HSE06 on r2SCAN geometries gives an O atom (bonded to 2 In, 1 Ga and 1 Zn; 2.95 Å from the defect) at an O vacancy holding one H (charge +1; as H on metal; the missing O was bonded to 2 In and 1 Ga; nearest metals Ga at 1.9 Å, In at 2.1 Å, In at 2.5 Å, Ga at 3.3 Å and In at 3.7 Å) in a-InGaZnO4 (low density, 4.75 g/cc) (remark: such values missed their lab check; a learned potential made the glass) a ¹⁷O C_Q of 2.29 MHz.